Simulation summary

Formula  System  Method  Remark  Result
As dangling bond backed by one each of Al, Ga and In, with an Br atom added, near the interface of Al<sub>2</sub>O<sub>3</sub> on As-terminated In<sub>0.5</sub>Ga<sub>0.5</sub>As(001)  0.8 Å deep in In<sub>0.5</sub>Ga<sub>0.5</sub>As, measured from interface 2, its As-terminated (001) bottom face adjoining Al<sub>2</sub>O<sub>3</sub>  HISS  one site in one model; the carrier is trapped on other atoms nearby; the site was built around H, so may be tight; a lower structure may be missing; the passivant also bonds to other atoms; a nearby site is lower; a lower state of another sort isn't counted; not checked against measurements  Br binding energy at fixed charge state q = 0 (free-atom reference, positive = bound) 1.72 eV
C dangling bond with three Si neighbors and an added Br atom near the polar 4H-SiC/SiO<sub>2</sub> interface  d = 1.0 Å into 4H-SiC, interface 2: SiO<sub>2</sub>/C-face 4H-SiC(000-1)  HSE06 hybrid DFT  one site in one model; the site was built around H, so may be tight; a lower structure may be missing; not checked against measurements  Br binding energy at fixed charge state q = 0 (free-atom reference, positive = bound) 0.56 eV; BE vs. free Br atom (E<sub>F</sub> at 4H-SiC VB edge, positive = bound) 0.56 eV; BE w.r.t. free Br atom (positive = bound, midgap E<sub>F</sub> in 4H-SiC) 0.56 eV; binding energy with respect to free atomic bromine for a Fermi level at the 4H-SiC conduction-band edge (positive means favourable) -0.81 eV